Simulation summary

tBuOH adsorbed on bare Mo(110), coverage 0.89 per nm², intact / r²SCAN+rVV10 / shortest interfacial O-Mo bond, adsorbate O to substrate Mo: 2.36 Å / largest adsorption-induced change in C-O bond length: 0.071 Å / largest adsorption-induced change in O-H bond length: 0.017 Å / largest C-C bond length change, adsorbed minus free molecule: -0.011 Å